DFT results

Formula & Case & Functional & Remark & BE(C 1s) + Φ(adsorbate-free surface) − BE(C 1s, C bonded to O in CO gas) [eV] \\
\hline
clean NiSi(010) (Pnma setting, b the shortest axis) & C atom (bonded to O, and to Ni of the surface) of intact adsorbed CO, adsorption density 0.89 nm⁻² & PBEsol ΔSCF on r2SCAN+rVV10 geometries & not checked against measurements; the thin slab distorts; the surface is metastable, as it has a lower form & -5.42 \\